First-principles data

- α-cristobalite SiO2(101) with 4.9 single silanols per nm², band of the Si-O stretch of OH bonded to Hf and Si (one mode per cell) at the reacting site after the step O-H* + Hf(OMe)4 → O-Hf(OMe)3* + MeOH, 1.6 nm² cell: r²SCAN+rVV10 (remark: such values missed their lab check in r2SCAN+rVV10; the product may have lower forms) band position (harmonic approximation) 853 cm⁻¹, harmonic wavenumber ν̃ of the deuterated analogue (D instead of H) 857 cm⁻¹